potassium cadmium trichloride (Imma), O on the Cl site (OCl) (4-fold site), site fraction 1/18; DFT-HSE06; a-axis lattice constant: 7.218 angstrom; length of lattice vector b: 10.26 angstrom; c lattice constant: 7.219 angstrom; avg. dopant–NN distance (2 neighbors): 2.261 angstrom; relative change in mean atomic volume: -2.477 %
Pt5Cu6Zn (Immm); DFT-HSE06; density of states within about 0.4 eV of the Fermi energy: 0.311 states/eV per atom
Al2GaN2As (P1); DFT-HSE06; density of states within about 0.4 eV of the Fermi energy: 0.037 states/eV per atom
HgCs2ClBr3 (100) (Immm), slab thickness = 13.6 Å; r2SCAN+SOC; computed Eg^dir: 2.015 eV
ZrTe3 (P21/m), Hf substituting for Zr, 1 in 8; optB88-vdW (remark: doubtful: it includes the strain energy of another functional's geometry); energy of substitution: 0.44 eV
wolframite-type NiMoO4 (P2/c), Hf substituting for Ni, 1 in 4; TM (remark: not the ground state; doubtful: it includes the strain energy of another functional's geometry); energy of substitution: -6.06 eV
NiTaGe (100) (Pnma), slab thickness = 6.2 Å; DFT (LDA); work function Φ: 4.84 eV
Y3Sc7 (C2/m); DFT-PBEsol; Debye characteristic temperature from elastic data: 283.8 K